Within DD-r2SCAN, the Sn_Zn defect in zinc-blende ZnS (F-43m) (in its lowest form at each charge) (remark: not checked against measurements) is found to have a principal value of the isotropic elastic dipole tensor, P, for q = 0 (positive = expansive) of 11.0 eV.